Simulation summary

- MgPd4Ag3 (space group I4/mmm): r²SCAN magnitude of the Pd quadrupole coupling constant 51.6 MHz, highest-frequency Pd NQR line 14.6 MHz